Computed values

PET-OMAD-S (machine-learned potential) predicts that Sn2VSe4Te2 (P3m1) (remark: doubtful: it includes the strain energy of another functional's geometry) has a formation energy of -0.18 eV/atom.
LDA predicts that Ir₂B₃ (P6₃/mmc) has a formation energy of -0.14 eV/atom.